Calculated properties

crystal & symmetry & theory & remark & result \\
\hline
monoclinic CaC₂-III & - & r²SCAN+D3(BJ)-ATM & - & static permittivity 9 \\
Eu₄SSe₂Te & Cmmm & SevenNet-l3i5 (machine-learned potential) & without LO-TO splitting & top optical phonon 180 cm⁻¹ \\